DFT results

Q: What does GGA-PBEsol give for the (001) surface of Ga2Al2GeO8 in C2/m (7.6 Å film)?
A: The specific surface energy is 1.40 J m-2.

Task: estimate the GGA-PBEsol result for the fcc Ni(110) surface (slab thickness = 7.3 Å).
Answer: specific surface energy 2.70 J m-2
When Ni (Fm-3m) is measured, the mean surface energy is 1.94 J/m² (at melting point, in vacuum, zero creep).

Q: What does rSCAN give for the Al3AsSb2(010) surface in Imm2, #44 (slab thickness = 6.4 Å) (remark: doubtful: it includes the strain energy of another functional's geometry)?
A: The specific surface energy is 0.70 J m-2.

Q: What does GGA-PBE give for the Cd2SSe(11-20) surface in P3m1, #156 (slab thickness = 4.3 Å)?
A: The specific surface energy is 0.22 J m-2.

Q: What does GGA-PBEsol give for the β-SnF2(001) surface in P212121, #19 (slab thickness = 8.2 Å)?
A: The specific surface energy is 0.08 J m-2.

Task: estimate the MACE-MPA-0 (machine-learned potential) result for the Al2AsBi(11-20) surface in P3m1, #156 (slab thickness = 8.6 Å).
Answer: specific surface energy 0.30 J m-2

Task: estimate the GGA-PBE result for the Cd2SeTe(11-20) surface in P3m1, #156 (slab thickness = 9.1 Å).
Answer: specific surface energy 0.17 J m-2

Task: estimate the GGA-PBEsol result for the ScInO3(100) surface in C2/m, #12 (slab thickness = 5.8 Å) (remark: doubtful: it includes the strain energy of another functional's geometry).
Answer: specific surface energy 0.95 J m-2

Q: What does LDA give for the Ag2Ti2SiGe(100) surface in Pmn21, #31 (slab thickness = 7.6 Å) (remark: doubtful: it includes the strain energy of another functional's geometry)?
A: The specific surface energy is 1.92 J m-2.

Task: estimate the r²SCAN result for the rutile WO2(110) surface (slab thickness = 14.0 Å).
Answer: specific surface energy 1.79 J m-2

Task: estimate the MACE-MPA-0 (machine-learned potential) result for the Ni2GeSi(110) surface in Pmm2, #25 (slab thickness = 9.1 Å).
Answer: specific surface energy 0.80 J m-2

Task: estimate the GGA-PBEsol result for the GeSiO4(110) surface in C2221, #20 (slab thickness = 5.0 Å).
Answer: specific surface energy 0.57 J m-2

Q: What does MACE-MPA-0 (machine-learned potential) give for the LaScSi(100) surface in I4/mmm, #139 (slab thickness = 8.7 Å)?
A: The specific surface energy is 0.98 J m-2.

Task: estimate the GGA-PBEsol result for the Ta2WN3(10-10) surface in P-62m, #189 (slab thickness = 4.5 Å).
Answer: specific surface energy 3.16 J m-2

Task: estimate the GGA-PBEsol result for the Na5Cl4Br(11-20) surface in R-3m, #166 (slab thickness = 8.0 Å).
Answer: specific surface energy 0.33 J m-2

Q: What does r²SCAN give for the face-centered cubic Ru(001) surface (slab thickness = 9.4 Å) (remark: doubtful: it includes the strain energy of another functional's geometry)?
A: The specific surface energy is 3.23 J m-2.

Q: What does GGA-PBE give for the HfSiO4(001) surface in P21/c, #14 (slab thickness = 5.0 Å)?
A: The specific surface energy is 0.95 J m-2.

Q: What does rev-vdW-DF2 give for the hcp Tc(10-10) surface in P63/mmc, #194 (slab thickness = 14.1 Å) (remark: doubtful: it includes the strain energy of another functional's geometry)?
A: The specific surface energy is 2.90 J m-2.

Task: estimate the GGA-PBE result for the ZnHfSb2(11-20) surface in R3m, #160 (slab thickness = 4.5 Å).
Answer: specific surface energy 0.22 J m-2

Task: estimate the PET-OMat-S (machine-learned potential) result for the (010) surface of MnP-type PdSi in Pnma (5.1 Å film).
Answer: specific surface energy 1.17 J m-2

Q: What does LDA give for the Ga2AlAs3(010) surface in Imm2, #44 (slab thickness = 6.0 Å) (remark: doubtful: it includes the strain energy of another functional's geometry)?
A: The specific surface energy is 0.85 J m-2.

Task: estimate the SCC-DFTB (tight binding) result for the 3C-Ag(111) surface (slab thickness = 21.5 Å).
Answer: specific surface energy 1.08 J m-2
When Ag (Fm-3m) is measured, the mean surface energy is 1.13 J/m² (solid-vapor interface).

Task: estimate the MACE-MPA-0 (machine-learned potential) result for the CoCuTe4(001) surface in P21/c, #14 (slab thickness = 12.7 Å).
Answer: specific surface energy 0.28 J m-2

Q: What does GGA-PBEsol give for the Th2CoN3(100) surface in Immm, #71 (slab thickness = 3.5 Å)?
A: The specific surface energy is 1.61 J m-2.

Q: What does PW91 give for the Mg4CdS5(100) surface in I-4m2, #119 (slab thickness = 6.0 Å) (remark: doubtful: it includes the strain energy of another functional's geometry)?
A: The specific surface energy is 0.62 J m-2.

Q: What does PET-OMat-S+D3(BJ) (machine-learned potential) give for the 3R-CuInO2(10-10) surface (slab thickness = 3.8 Å)?
A: The specific surface energy is 1.41 J m-2.

Q: What does PBE+U give for the alpha-V2O5(010) surface (slab thickness = 17.5 Å) (remark: doubtful: it includes the strain energy of another functional's geometry)?
A: The specific surface energy is 0.48 J m-2.

Task: estimate the CHGNet 0.3.0 (machine-learned potential) result for the SrCo2As2(101) surface in I4/mmm, #139 (slab thickness = 11.3 Å).
Answer: specific surface energy 0.70 J m-2

Task: estimate the GGA-PBE result for the chalcopyrite ZnSnAs2(110) surface (slab thickness = 4.1 Å) (remark: doubtful: it includes the strain energy of another functional's geometry).
Answer: specific surface energy 0.44 J m-2

Q: What does MACE-MPA-0+D3(BJ) (machine-learned potential) give for the AsP(11-20) surface in R3m, #160 (slab thickness = 21.8 Å)?
A: The specific surface energy is 0.77 J m-2.

Q: What does r²SCAN give for the (100) surface of In3Al2P5 in I-4m2 (4.0 Å film) (remark: doubtful: it includes the strain energy of another functional's geometry)?
A: The specific surface energy is 0.67 J m-2.

Task: estimate the GGA-PBE result for the hexagonal ZnTe(10-10) surface in P63mc, #186 (slab thickness = 3.8 Å).
Answer: specific surface energy 0.18 J m-2
Experiment gives ZnTe (F-43m) a surface energy of 0.56 J/m² ((110) face, fracture energy, fracture experiments).